First-principles data

formula; symmetry; method; bulk modulus [GPa]
Mg6Al7; R-3m; r2SCAN; 61